DFT results

r²SCAN+rVV10 gives a 5-layer stack of MoS2 in AbA CaC BcB CbC BaB stacking (sites lettered from the bottom, anions in capitals) (remark: not checked against measurements) a mean electrostatic potential at layer 5's atoms minus layer 4's (from the bottom) of -61.5 mV and an electron transfer upward from layer 4 to layer 5 of 1.78 ×10¹² cm⁻².